First-principles data

GeSiO₄ in P2/c, No. 13 / r2SCAN / direction-averaged hole mass m_h (harmonic mean) 1.105 m_e
ScAlN₂ in I4₁/amd, No. 141 / PBE / mean atomic volume 10.2 Å3/atom
Janus SnSSe in P3m1, +1% biaxial strain in the (0001) plane / GW (G0W0@PBE) / calculated smallest valence-to-conduction band gap at the same k-point 1.516 eV
InAlSb₂ in Pmn2₁, No. 31, (100) in-plane biaxial strain of +1.5% / PBEsol / unit-cell parameter a 4.429 Å / lattice parameter b 7.848 Å / c 7.461 Å / mass per unit volume 4.934 g/cm³ / average nearest-neighbor distance 2.719 Å / shortest In–X distance (X in the first shell) 2.806 Å